compound, space group, case, functional, remark, ΔHf [eV per atom]
monoclinic Sn5Se2I6, C2/m, -, DFT (LDA), doubtful: it includes the strain energy of another functional's geometry, -0.76
Mn5PtPdNi3, Amm2, -, hybrid DFT (HSE06), doubtful: it includes the strain energy of another functional's geometry, -0.46
tetragonal Gd3O2F4, I4/mmm, -, DFT (r2SCAN), -, -3.87
monoclinic Na2OsRuF12, C2, -, mBEEF, doubtful: it includes the strain energy of another functional's geometry, -2.26
tetragonal Sr2TeSe2, I4/mmm, -, WC, doubtful: it includes the strain energy of another functional's geometry, -1.54
cubic Ba2MoWO6, Fm-3m, -, DFT-PBEsol, doubtful, -2.55
rhombohedral W4Mo3, R-3m, -, hybrid DFT (HSE06), -, 0.00
cubic Hf4Ta4MnRu7, P-43m, -, AM05, doubtful: it includes the strain energy of another functional's geometry, -0.50
monoclinic FePtCuNi2, Pm, "Pm-ordered, unlike-pair fraction 47%", DFT-PBEsol, -, 0.04
monoclinic Ru7Al3, C2/m, -, PET-OMAD-S (machine-learned potential), -, -0.20
C18H8N4O2, C2/m, -, BEEF-vdW, doubtful: it includes the strain energy of another functional's geometry, -0.07
monoclinic Co2NiCu3Sn2, Pm, -, SevenNet-0 (machine-learned potential), -, 0.00